DFT results

With r2SCAN meta-GGA, we obtain for the V2CP MAX phase (20-21) surface an E_surf of 2.0 J/m^2.
With r2SCAN meta-GGA, we obtain for Mn2CoGe3 (manganese cobalt germanide) (Cmmm) a crystallographic density Dx of 7.24 g/cm^3, an energy above the convex hull of competing phases of 88 meV/atom, a crystal binding energy relative to isolated atoms of 3.88 eV/atom and an electronic density of states at the Fermi level N(EF) of 0.37 per eV per atom.
With r2SCAN meta-GGA, we obtain for the (310) facet of TbRu4P12 (terbium ruthenium phosphide) (Im-3) an E_surf of 1.5 J/m^2.
Calculations on the (10-12) facet of WB4 (tungsten boride) (P6_3/mmc) with r2SCAN+rVV10 yield an E_surf of 3.7 J/m^2.